When [Zr(C4H3O6)(OH)2(H2O)2]⁻ dissolved in water (distorted pentagonal bipyramidal, singlet, ligand bound by 1 alcohol O, 1 alcohol OH and 1 carboxyl O, protonated at coordinated alcohol O; ligand, in any protonation state: L-tartrate) is calculated with B3LYP-D4/C-PCM with no outer waters, the longest Zr–O(H2O) bond is 2.301 Å.